DFT (r2SCAN) predicts that a Ga atom (with a share of the trapped electrons; neighbours O at 1.89, 1.89 and 1.91 Å; nearest metal In at 2.73 Å; 1.66 Å from the defect) at an O vacancy (charge 0; the missing O was bonded to 2 In and 1 Ga; nearest metals In at 1.5 Å, Ga at 1.7 Å, In at 2.5 Å, Zn at 3.2 Å and In at 3.5 Å) in low-density non-crystalline InGaZnO4 (mass density 5.53 g/cm³) (remark: not checked against measurements; a learned potential made the glass; with the core hole its sign may differ) has an initial-state Ga 1s binding-energy shift (relative to its element's mean in the defect-free film) of 0.23 eV and an initial-state Ga 1s binding-energy shift (relative to the same atom without the defect) of 0.32 eV.